Calculated properties

Formula; Symmetry; Case; Functional; Remark; Result
diamond (C); -; substitutional W, charge state -1, 1 unpaired electron, free-carrier scattering neglected, defect concentration 1 × 10²⁰ cm⁻³; PBEsol (partly with r2SCAN force constants) + T-matrix and Boltzmann transport; "the same calculation in r2SCAN missed its lab check on dopants that give free carriers; leaves out scattering by the defect's spin or reorientation; rough, as its electronic state depends on the k-points; rough, as its distortion may be an artifact of one k-point; the force constants are rough; sensitive to a small gap between the defect's levels"; "suppression of the phonon thermal conductivity at room temperature 85 %; 300 K thermal resistivity rise due to defects 2.5 m K/kW"
oxygen-deficient Al-doped rutile TiO₂ (2 Ti-site Al and 1 O vacancy in 8 f.u.); -; lowest-energy configuration found, (001) film epitaxially strained to RuO₂, space group Cm, axes of the ideal rutile cell with a ≤ b; DFT (LDA); "not checked against measurements; the film keeps a shear from its dopants' order; undoped rutile TiO2 comes out much too soft; includes local shifts around the defects"; point-charge polarization with formal ionic charges 10.5 μC/cm2
gaseous Ga(acac)3; -; name: tris(acetylacetonato)gallium; binary-encounter-Bethe (BEB) theory on G0W0 levels//ωB97X-D3(BJ); not checked against measurements; "total electron impact ionisation cross-section at 70 eV 51.1 Å²; total electron impact ionisation cross-section at 100 eV 50.6 Å²; total electron impact ionisation cross-section at 200 eV 41.4 Å²; total electron impact ionisation cross-section at 500 eV 25.1 Å²; total electron impact ionisation cross-section at 1000 eV 15.5 Å²"
rock salt-type ZnO:Li,Ga (16.7% Li, 16.7% Ga, relative to all cations); -; zero external stress, random alloy modelled by one Zn₃₂Li₈Ga₈O₄₈ SQS; r2SCAN+rVV10; -; "average effective coordination number of Zn 5.8; average bond length l_av of Zn 2.112 Å; average effective coordination number of Ga 5.9; average bond length l_av of Ga 2.004 Å; average effective coordination number of Li 5.8; average bond length l_av of Li 2.146 Å"
amorphous In-Zn-O with In:Zn = 2:1; -; "O atom (bonded to 2 In and 2 Zn; 3.75 Å from the defect) at interstitial H (charge +1; as a hydroxyl; nearest metals Zn at 2.4 Å, Zn at 2.5 Å, Zn at 2.5 Å, In at 2.8 Å and Zn at 2.9 Å)"; DFT (r2SCAN); "such values missed their lab check; a learned potential made the glass"; "¹⁷O quadrupolar coupling constant C_Q 1.59 MHz; η (EFG) 0.37"
clean monoclinic WO₃(001); -; reaction MeOH → OMe* + H* (dissociative adsorption), surface supercell of 1.08 nm²; RPBE//r2SCAN+rVV10; "r2SCAN+rVV10 missed its lab check on barriers; the saddle may be that of another motion"; "activation energy with respect to the adsorbed reactant 1.42 eV; transition-state energy relative to the separated reactants 1.10 eV; activation energy of the reverse reaction 0.02 eV"
a-SiO₂ surface at a coverage of 4.1 OH/nm²; -; "band of the bend of OH bonded to Si (the lower in wavenumber of 2 such; 2 modes per cell) at the reacting site after the step O-H* + SiMe3(NEt2) → O-SiMe2(NEt2)* + CH4, simulation cell of 1.5 nm²"; r2SCAN+rVV10; "not checked against measurements; one small patch, and a learned potential made the glass; the product may have lower forms"; IR intensity per cell with the field normal to the surface 6.9 km/mol
hydroxylated (1̄11) surface of monoclinic HfO₂ with 2.3 terminal and 2.3 bridging OH groups per nm²; -; "I atom (in I3Si; bonded to Si; one of 2 alike) of reacted SiI4 (split into I3Si (on Hf and O) and I (on Hf)), coverage = 0.76/nm2"; PBEsol ΔSCF on r2SCAN+rVV10 geometries; "not checked against measurements; other products may be lower"; chemical shift ΔE_b of the iodine 3d5/2 binding energy relative to iodine bonded to silicon in SiI₄ vapour -0.98 eV
amorphous In-Zn-O with In:Zn = 5:1; -; In atom (bonded to 6 O at 2.07 to 2.39 Å) (the higher in coupling of 2 such), pristine structure from quench run 3; LAK on r2SCAN geometries; "such values missed their lab check, which had only other elements; a learned potential made the glass; the sign means little, as η is near 1"; nuclear quadrupole interaction constant C_Q(¹¹⁵In) -93 MHz
amorphous In-Ga-O with In:Ga = 1:2; -; "In atom (bonded to 6 O; to 7 O without the defect; 2.38 Å from the defect) at an O vacancy (charge +2; the missing O was bonded to 2 In and 2 Ga; nearest metals Ga at 2.3 Å, In at 2.4 Å, Ga at 2.4 Å, In at 2.4 Å and Ga at 3.3 Å)"; DFT (r2SCAN); "not checked against measurements; a learned potential made the glass; without the cell's charged background, about 0.2 eV higher per unit of positive charge; with the core hole its sign may differ"; "initial-state ΔBE(In 1s) vs. the In mean in the defect-free film -0.12 eV; In 1s binding energy shift in the initial-state approximation, relative to the same atom without the defect -0.01 eV"
polar dissociation of an isolated ZrCl₃(NCO) molecule to ZrCl₂(NCO)⁺ and Cl⁻ by electron impact; -; -; CCSD(T)//ωB97X-D3(BJ); not checked against measurements; thermochemical onset at 0 K 9.06 eV
CH₃ adsorbate on Ru(0001) precovered with acetylacetonate (acac) at an areal density of 2.5 nm⁻²; -; 1.59 nm² cell, acac: acetylacetonate; rev-vdW-DF2; "this method missed its lab check on clean surfaces; the clean surface's cell may differ in width"; change in adsorption energy relative to the clean surface (positive = weaker binding) 0.03 eV
amorphous mixed oxide of indium, gallium and zinc in the atomic proportions 1:4:1; -; O atom (bonded to 1 In and 2 Ga at 1.85 to 2.10 Å), pristine structure from quench run 6; r2SCAN with semicore states; "such values missed their lab check; a learned potential made the glass"; ¹⁷O quadrupolar coupling constant C_Q 6.19 MHz
amorphous In-Zn-O with In:Zn = 1:2; -; "O atom (bonded to 3 In and 1 Zn; 2.86 Å from the defect) at interstitial H (charge +1; as a hydroxyl; nearest metals Zn at 2.3 Å, Zn at 2.4 Å, Zn at 2.5 Å, In at 2.6 Å and Zn at 2.7 Å)"; HSE06 on r2SCAN geometries; "such values missed their lab check; a learned potential made the glass; includes a lasting rearrangement of the glass"; ¹⁷O quadrupolar coupling constant C_Q -2.70 MHz
amorphous In-Zn-O with In:Zn = 1:1; -; "O atom (bonded to 3 In and 1 Zn; 3.56 Å from the defect) at an O vacancy with one H 2.0 Å away (charge -1; as H on metal; the missing O was bonded to 3 In and 1 Zn; the metals nearest to the vacant site are Zn at 1.5 Å, In at 2.0 Å, In at 2.3 Å, In at 2.8 Å and In at 3.0 Å)"; DFT (r2SCAN); "not checked against measurements; a learned potential made the glass; it may ionize in a larger cell; metals trap two of the electrons, and in HSE06 such forms are almost never as stable as charge +1; without the cell's charged background, about 0.2 eV higher per unit of positive charge; with the core hole its sign may differ"; "initial-state ΔBE(O 1s) vs. the O mean in the defect-free film 0.07 eV; O 1s binding energy shift in the initial-state approximation, relative to the same atom without the defect -0.26 eV"
SiH₂I₂* dissociation to SiH₂I* and I* on Mo/Si-terminated t-MoSi₂(110); -; -; harmonic transition-state theory on rev-vdW-DF2; "this method missed its lab check on barriers; it probably has a faster way to split; further bonds break past the saddle"; "log10 k_f(200 °C) in s⁻¹ 10.6; log10 k_f(300 °C) in s⁻¹ 11.0; log10 k_f(400 °C) in s⁻¹ 11.2; common logarithm of the rate constant of the back reaction in s⁻¹ per site, at 300 °C and unit coverages 10.8; reactive sticking coefficient at 300 °C (log10) 0.0"
gas-phase reaction of NiCl₂ with CH₃C(O)OH giving Ni(CH₃C(O)O)Cl and HCl; -; -; ωB97M-V//ωB97X-D3(BJ); this method missed its lab check on transition metals' reaction enthalpies; "enthalpy of reaction at 298 K -7.0 kJ/mol; Gibbs free energy of reaction at 100 °C and 1 bar -6.3 kJ/mol; Gibbs free energy of reaction at 200 °C and 1 bar -6.0 kJ/mol; Gibbs free energy of reaction at 300 °C and 1 bar -5.7 kJ/mol; Gibbs free energy of reaction at 400 °C and 1 bar -5.5 kJ/mol"
V_O defect in the vicinity of the interface between a-Al₂O₃ and the (112̄0) surface of ZnO; -; 2.3 Å deep in the a-Al₂O₃ layer measured from interface 2, bonded to 3 Al; hybrid DFT (HSE06); one site in one model; "spin-only total magnetic moment of the supercell, charge state +1 1 Bohr magnetons; shortest Al–Al internuclear distance across the vacancy with defect charge q = +1 3.31 Å; largest atomic Hirshfeld spin population, on Al, charge state +1 0.34 Bohr magnetons"
amorphous mixed oxide of indium, gallium and zinc in the atomic proportions 2:3:1; -; "Zn atom (bonded to 4 O; 4.00 Å from the defect) at interstitial H (charge +1; as a hydroxyl; nearest metals Zn at 2.5 Å, In at 2.7 Å, Zn at 2.7 Å, In at 2.8 Å and Ga at 3.1 Å)"; DFT (r2SCAN); "not checked against measurements; a learned potential made the glass; includes a lasting rearrangement of the glass; without the cell's charged background, about 0.2 eV higher per unit of positive charge; with the core hole its sign may differ"; "initial-state ΔBE(Zn 1s) vs. the Zn mean in the defect-free film 0.33 eV; Zn 1s binding energy shift in the initial-state approximation, relative to the same atom without the defect 0.31 eV"
6-layer stack of BN in Ab Bc Ca Ab Bc Ab stacking; -; stacking notation starts at the bottom, capitals mark anions; rev-vdW-DF2; not checked against measurements; "distance between neighboring atomic planes at the interface of layers 1 and 2 from the bottom 3.272 Å; distance between neighboring atomic planes at the interface of layers 2 and 3 from the bottom 3.261 Å; distance between neighboring atomic planes at the interface of layers 3 and 4 from the bottom 3.260 Å; distance between neighboring atomic planes at the interface of layers 4 and 5 from the bottom 3.261 Å; distance between neighboring atomic planes at the interface of layers 5 and 6 from the bottom 3.272 Å"
amorphous Ga-Zn-O with Ga:Zn = 2:1; -; "Ga atom (bonded to 4 O; to 5 O without the defect; 2.50 Å from the defect) at an O vacancy with one H 2.3 Å away (charge -1; as H on metal; the missing O was bonded to 2 Ga and 1 Zn; the metals nearest to the vacant site are Zn at 1.2 Å, Ga at 1.7 Å, Ga at 2.5 Å, Ga at 3.0 Å and Ga at 3.1 Å)"; DFT (r2SCAN); "such values missed their lab check; a learned potential made the glass; metals trap two of the electrons"; "NQCC C_Q for Ga-71 8.8 MHz; η (EFG) 0.87"
MgO; Fm3̄m; under uniaxial tension along [100], all other stress components relaxed; DFT (r2SCAN); past the first instability in r2SCAN; lateral strain in the [010] direction at 10% elongation -1.9 %
SiO₂/GaN structure with polar interfaces; -; "Ga atom (bonded to 1 O at 1.89 Å and 3 N at 1.91 to 2.00 Å; bonded to the added O; 1.3 Å into the GaN from the interface at the N face (000-1) of GaN) at an N dangling bond (backed by three Ga) with O in place of the N (charge 0; 1.0 Å into the GaN from the interface at the N face (000-1) of GaN) in a stack"; PBEsol ΔSCF on HSE06 geometries; "atoms' shifts narrowly missed their lab check; one small model of the interface"; "Ga 2p core-level shift relative to the mean binding energy inside defect-free GaN 0.60 eV; gallium 2p chemical shift excluding final-state screening, referred to the average photoemission line inside the GaN without the defect 0.33 eV; final-state contribution to the Ga 2p binding-energy shift relative to the mean line inside defect-free GaN 0.27 eV"
reaction cyclo[CH2CH2CHCHCH]* → CpH* + H* on Al-terminated D023-ZrAl3(110); -; -; rev-vdW-DF2; this method missed its lab check; activation energy from the adsorbed reactant 1.15 eV
saddle point of the gas-phase protolysis reaction SiH₃N(CH₃)₂ + CH₃SH → SiH₂(N(CH₃)₂)(SCH₃) + H₂; -; singlet pathway; ωB97X-D3(BJ); -; "imaginary frequency magnitude 1024 1/cm; bond length d_Si–H of the additional bond between the two reacting species 1.83 Å; Mayer bond order of the additional Si–H bond between the two reactants 0.19; q_Hirshfeld (first reactant fragment) 0.10 e"
AlN; -; Co incorporated on the Al sublattice, charge +1, spin 5/2, about C3v symmetry, nucleus: N with 4 Al at 1.88 to 1.91 Å, 3.08 Å from the atom with the most spin; DD-PBE0 on HSE06 geometries; -; "a_iso(¹⁴N) -0.36 MHz; ¹⁴N anisotropic hyperfine constant b (A∥ = a + 2b) 0.14 MHz; C_Q(¹⁴N) -0.01 MHz; N↑ − N↓ in the atom's Voronoi cell 0.003 electrons"
Pd(111) with a terrace Cl coverage of 1.0 nm⁻²; -; etch step *Pd + *Cl → PdCl(g) (the Pd is an adatom, and takes Cl from the terrace), cell area 1.05 nm²; r2SCAN+rVV10; "not checked against measurements; r2SCAN+rVV10's magnetism here may be an artefact; the open-shell product is less sure; the saddle may be that of another motion"; overall barrier height with desorption, max(E_j − E_i) for state j after state i 3.39 eV
reaction 1/2 [Cu(Me-amd)]2(g) + 3/2 N2O(g) → Cu(s) + CH3NC(CH3)NCO(g) + H2(g) + 3/2 N2(g) + 1/2 H2O(g); -; Me-amd: N,N'-dimethylacetamidinate; CCSD(T) with measured sublimation enthalpies; -; reaction enthalpy at 298 K -3.47 eV
the reactant complex of the gas-phase abstraction Cu(Me-amd) + H → Cu(CH3NC(CH3)NCH2) + H2; -; "doublet; Me-amd: N,N'-dimethylacetamidinate"; ωB97M-V//ωB97X-D3(BJ); not checked against measurements; enthalpy relative to the separated reactants at 298 K -182.3 kJ/mol
baddeleyite (ZrO₂); -; pair made of N incorporated on the O sublattice and Al incorporated on the Zr sublattice, charge +3, spin 1/2, on the O site with 3 Zr at a mean 2.09 Å, about C1 symmetry, nucleus: Al with 4 O at 1.81 to 1.89 Å and 1 N at 1.92 Å, part of the defect, 1.92 Å from the atom with the most spin; PBEsol on HSE06 geometries; -; "²⁷Al C_Q 10.6 MHz; N↑ − N↓ in the atom's Voronoi cell 0.013 electrons"
4H-SiC; P6₃mc; Ru interstitial defect, 4H polytype, charge +1, spin 1/2, about Cs symmetry, nucleus: Si with 4 C at 1.78 to 2.02 Å and 1 Ru at 2.14 Å, 2.14 Å from the atom with the most spin; r2SCAN on HSE06 geometries; -; N↑ − N↓ in the atom's Voronoi cell 0.036 electrons
wet-etch step in which aqueous F⁻ breaks the Si-Cl bond of Si(SiH₃)₃-Cl (a model cluster for silicon previously etched with a halogen); -; associative pathway, 2 additional explicit waters, etchant concentration 1 mol/L; LC-ωPBE-D3(BJ)/SMD//B3LYP-D4; "this method missed its lab check; the change with temperature is unreliable; rough, as its top isn't a saddle"; lg(k/s⁻¹) per bond from Eyring theory at 80 °C and c(etchant) = 1 mol/L 7.0